rhombohedral Pb5S3SeTe(11-20) (space group R3m), 8.6 Å film | PBE | electron affinity: 3.5 eV
monoclinic W2SSe3 (space group C2/m), freestanding sheet, 1 layer | optB88-vdW (remark: doubtful) | electron affinity: 4.0 eV
monoclinic InGaSe2 (space group Cm), freestanding sheet, 2 layers | vdW-DF2 (remark: doubtful) | electron affinity: 4.6 eV
InGaN2 (space group Pmc21), (010) surface, 11.7 Å film | PBEsol | electron affinity: 4.6 eV